Calculated properties

Formula & Space group & System & Functional & Remark & Result \\
\hline
HfZrTiVS8 & P2/m & on the lattice of HfZrTiSnS8 & rev-vdW-DF2 & - & reflectivity R(λ = 589 nm) 40.99 %; index of refraction at 589 nm 3.053; Im(ñ) at 589 nm 2.066; index of refraction at 193 nm 1.574; Im(ñ) at 193 nm 1.699 \\
Ta4SnC2Se & P-6m2 & -1.5% uniaxial strain along [1-100] & r2SCAN meta-GGA & doubtful & total energy per atom referenced to zero strain 1.714 meV per atom \\
AlSnIr2Fe2Ti2 & P-4m2, tetragonal & -3% uniaxial strain along [110] & r2SCAN meta-GGA & - & density of states within about 0.2 eV of the Fermi energy 0.246 states/eV per atom; spin polarisation in the vicinity of the Fermi level 72.08 %; maximum local spin moment 0.932 μB; uniaxial tensile stress (negative in compression) -7.028 GPa \\
Pd-Cd-Cu compound PdCdCu3 & C2/c, monoclinic & - & MACE-MPA-0 (machine-learned potential) & - & ΔH_f -0.07 eV/atom \\
CH8N4O4S & P-1 & at 1 GPa & HSE06+D3(BJ) & - & calculated energy band gap 7.02 eV \\
Zn2Hg2S3Te & Cm, monoclinic & - & vdW-DF-C09 & - & ΔH_f -0.48 eV/atom \\
GaSrBO4 & Pnma, orthorhombic & - & HSE06 hybrid DFT & - & calculated lowest direct band-gap energy E_dir 5.549 eV \\
scandium platinum boride (Sc2Pt6B) & Fm-3m, cubic & - & SevenNet-0 (machine-learned potential) & - & wavenumber of the lowest-lying optical phonon at the Brillouin zone centre (negative if imaginary) 47.22 cm^-1 \\
barium aluminum zirconium oxide (BaAl2ZrO6) & P21/c, monoclinic & at 10 GPa & r2SCAN meta-GGA & - & hole conductivity effective mass (directional harmonic mean) 1.500 m_0 \\
ordered Ta0.25Nb0.75As & P21/m, monoclinic & at 3 GPa & GGA-PBEsol & - & cell volume per atom 17.4 Å³/atom \\
ordered AlAs0.375Sb0.625 & R3m, rhombohedral & at 4 GPa & GGA-PBEsol & - & hole conductivity effective mass (directional harmonic mean) 0.276 m_0 \\
magnesium zirconium selenide (MgZrSe2) & P63/mmc, hexagonal & - & SOGGA11 & doubtful: the gap is so narrow that the bands may be inverted & hole conductivity effective mass (directional harmonic mean) 0.346 m_0 \\